Ti at the Σ11 (113)[1-10] symmetric tilt grain boundary in bcc Mo (Mo-site substitution, d = 2.8 Å from the GB plane, GB area per solute 0.99 nm²) was studied in r²SCAN (remark: this method missed its lab check), where its segregation energy from a substitutional site in bulk Mo (negative if bound) equals 0.12 eV. Within r2SCAN+rVV10, HBr on clean In0.5Ga0.5As(110) (molecular adsorption, coverage 0.69 nm⁻²) (remark: this method missed its lab check; the alloy is an ordered stand-in; at best metastable, as a reacted form is lower in r2SCAN+rVV10) is found to have an adsorption energy (negative if bound) of -0.43 eV. the reaction H2* + Cl* → HCl* + H* on Al-terminated Al3Ti(110) was studied in r2SCAN+rVV10//rev-vdW-DF2 (remark: the same calculation in rev-vdW-DF2 missed its lab check; DFT didn't follow the whole path), where its activation barrier from the separately adsorbed reactants equals 1.31 eV. A freestanding NW (wire axis ∥ [111], D = 0.57 nm) of Ta (space group Im-3m) (4-atom repeat unit) was studied in r²SCAN (remark: partly reconstructed from the ideal cut; magnetic here, unlike the bulk, perhaps spuriously), where its mean change in bond length on relaxing from the ideal cut equals -3.3 % and its largest distance between nuclei across the wire equals 4.1 Å.